Computed values

Formula  Space group  System  Method  Result
β-HgS  F-43m  +1% biaxial strain in the (001) plane  DFT (PBEsol)  softest optical mode frequency at q = 0 (negative if unstable) 163.8 cm⁻¹
lithium calcium borate  #2  -  DFT (PBEsol)  softest optical mode frequency at q = 0 (negative if unstable) 108.8 cm⁻¹; direction-averaged optical dielectric constant 2.917; isotropically averaged refractive index n(λ → ∞) 1.708
germylrubidium  #160  -  DFT (PBEsol)  softest optical mode frequency at q = 0 (negative if unstable) 48.99 cm⁻¹
ordered Mg0.75Cd0.25O  #25  -  DFT (PBEsol)  softest optical mode frequency at q = 0 (negative if unstable) 67.72 cm⁻¹; isotropic average of the lattice thermal conductivity tensor at room temperature 9.657 W/mK; mean κ_lat of the monoisotopic crystal at room temperature 9.823 W/mK
Cu1 Rb1 Te1  #194  -  PET-OMat-S+D3(BJ) (machine-learned potential)  softest optical mode frequency at q = 0 (negative if unstable) 42.67 cm⁻¹; isotropic average of the lattice thermal conductivity tensor at room temperature 2.512 W/mK; phonon thermal conductivity perpendicular to the c-axis at room temperature 3.129 W/mK; phonon thermal conductivity along the c-axis at room temperature 1.278 W/mK; mean κ_lat of the monoisotopic crystal at room temperature 2.541 W/mK
ordered AlP0.6Sb0.4  #160  biaxial ε_∥ = -3%, (10-10) plane  DFT (PBEsol)  softest optical mode frequency at q = 0 (negative if unstable) 32.66 cm⁻¹
Rh6CuNiAl4  I4/mmm  -0.75% biaxial strain in the (100) plane  DFT (PBEsol)  softest optical mode frequency at q = 0 (negative if unstable) 72.94 cm⁻¹
B4 N1 P3  #44  -  GFN1-xTB (tight binding)  softest optical mode frequency at q = 0 (negative if unstable) -197.0 cm⁻¹
ordered Zn0.2Hg0.8Se  #82  -  DFT (r2SCAN)  softest optical mode frequency at q = 0 (negative if unstable) 22.68 cm⁻¹
Hf1 Pd1 Rh1 Sn1  #216  lattice parameters set to HfRhNiSn values  DFT (PBEsol)  softest optical mode frequency at q = 0 (negative if unstable) 97.85 cm⁻¹
CaZr2Ru2  I4/mmm  -  DFT (PBEsol)  softest optical mode frequency at q = 0 (negative if unstable) 83.07 cm⁻¹
InGa4P5  I-4m2  -  SevenNet-l3i5 (machine-learned potential)  softest optical mode frequency at q = 0 (negative if unstable) 62.22 cm⁻¹